Simulation summary

tetragonal BaSe3 (barium triselenide) (P-421m, #113), (001) biaxial strain, ε = +2.25% by PBEsol → strain energy Es 6.133 meV/atom, average in-plane stress (σxx + σyy)/2 (tensile > 0) 1.616 GPa
tetragonal ScTaO4 (scandium orthotantalate) (P-4m2, #115) by PBE (remark: doubtful) → effective mass of electrons 0.64 mₑ
TiHf2S4Se2, nanosheet by WC (remark: doubtful) → effective mass of electrons 0.46 mₑ
rhombohedral Lu4IrAuAg2 (R-3m, #166), ε = -3.6% along [0001], all other strain components zero by PBEsol → near-Fermi-level density of states (DOS, window half-width ≈ 0.2 eV) 0.544 states/eV per atom, strain energy Es 16.45 meV/atom, σ (uniaxial, tension positive) -7.636 GPa